Calculated properties

| formula | system | functional | remark | result |
|---|---|---|---|---|
| Zr(NEtMe)4 adsorbed on bare CoSi2(111), ending in a Si-Co-Si trilayer | undissociated, 0.91 molecules/nm² | rev-vdW-DF2 | not checked against measurements | adsorption energy (negative if bound) -3.38 eV |
| NEt3 adsorbed on Si(100)-(2×1), with one OH and one H on each dimer, and every OH on the same side of the row | undissociated, 0.85 molecules/nm² | RPBE-D3//r²SCAN+rVV10 | not checked against measurements | adsorption energy (negative if bound) -0.86 eV |
| hexafluorobutadiene adsorbed on AlN(0001), with NH2 on three in four of the top Al atoms and NH3 on the rest | undissociated, 1.00 molecules/nm² | ωB97M-V//r²SCAN+rVV10 | not checked against measurements; the slab has an unscreened polarization field; at best metastable, as a reacted form is lower in r2SCAN+rVV10 | adsorption energy (negative if bound) -0.48 eV |
| MgCp2 adsorbed on fluorinated monoclinic HfO2(-111), with 18.3 F per nm² | undissociated, 0.76 molecules/nm² | ωB97M-V//r²SCAN+rVV10 | not checked against measurements; partly dissociated, with a bond stretched by over 18%; the surface is metastable, as it has a lower form; a bond of the surface opens | adsorption energy (negative if bound) -1.10 eV |
| adsorbed HfCl4 on clean In0.5Ga0.5As(110) | undissociated, 0.69 molecules/nm² | r²SCAN+rVV10 | this method missed its lab check; the alloy is an ordered stand-in | adsorption energy (negative if bound) -1.25 eV |
| atomic H adsorbed on α-cristobalite SiO2(101) with 4.9 Cl per nm² | coverage of 0.61 nm⁻² | rev-vdW-DF2//r²SCAN+rVV10 | not checked against measurements | adsorption energy (negative if bound) -0.07 eV; E_ads (vs. ½ H2) 2.36 eV |
| Cu(iPr-amd) adsorbed on Cu(111) | iPr-amd: N,N'-diisopropylacetamidinate | optB88-vdW//rev-vdW-DF2 | the same calculation in rev-vdW-DF2 missed its lab check | adsorption energy E_ads (negative = bound) -3.12 eV; E_form using solid Cu and CH4, NH3 and H2 gases as references 6.34 eV |
| adsorbed H2S on fluorinated bixbyite-phase In2O3(111) with a bridging F density of 3.4 nm⁻² | undissociated, 0.56 molecules/nm² | HSE06-D3//r²SCAN+rVV10 | not checked against measurements; at best metastable, as a reacted form is lower in r2SCAN+rVV10 | adsorption energy (negative if bound) -0.92 eV |
| H2O on Ru(0001)-(1×1)-H with H in fcc hollow sites | undissociated, 0.99 molecules/nm² | rev-vdW-DF2 | not checked against measurements | adsorption energy (negative if bound) -0.13 eV |
| HfCl4 adsorbed on TiN(111) with a full monolayer of O at the next N lattice sites and 1/3 ML H bonded to the O | undissociated, 1.08 molecules/nm² | vdW-DF2 | not checked against measurements; an idealized termination | adsorption energy (negative if bound) -0.91 eV |
| 2,4-dimethyl-1,3-pentadiene adsorbed on hydroxylated α-Al2O3(0001), with 15.3 bridging OH per nm² | coverage 0.73 per nm², intact | rev-vdW-DF2//r²SCAN+rVV10 | not checked against measurements | adsorption energy (negative if bound) -0.68 eV |
| AlCl3 on p(2×1)-O/W(110), 0.5 ML O in threefold hollows | undissociated, 0.88 molecules/nm² | vdW-DF2 | not checked against measurements; counts from the monomer, though the vapour can be largely dimers; at best metastable, as a reacted form is lower in r2SCAN+rVV10 | adsorption energy (negative if bound) -1.42 eV |
| MgCp2 adsorbed on 4H-SiC(0001), with one OH on each top Si atom | undissociated, 1.02 molecules/nm² | HSE06-D3//r²SCAN+rVV10 | not checked against measurements; an idealized termination | adsorption energy (negative if bound) -0.53 eV |
| NH3 adsorbed on GaN(0001), with three Cl for every four top Ga atoms | coverage 0.95 per nm², intact | rev-vdW-DF2//r²SCAN+rVV10 | not checked against measurements; distant slab atoms move, so it may depend on the cell's size; the slab has an unscreened polarization field; at best metastable, as a reacted form is lower in r2SCAN+rVV10 | adsorption energy (negative if bound) -1.17 eV |
| CO adsorbate on a hydroxylated TiO2(001) anatase surface with a terminal OH coverage of 4.7 per nm² | undissociated, 0.78 molecules/nm² | RPA+rSE@PBEsol//r²SCAN+rVV10 | not checked against measurements; the real surface's reconstruction is left out | adsorption energy (negative if bound) -0.26 eV |
| CH2 adsorbate on a distorted, bare cubic TaN(100) slab | undissociated, 0.65 molecules/nm² | rev-vdW-DF2 | the same calculation in r2SCAN+rVV10 missed its lab check; the thin slab distorts; the surface is metastable, as it has a lower form | adsorption energy (negative if bound) -4.21 eV |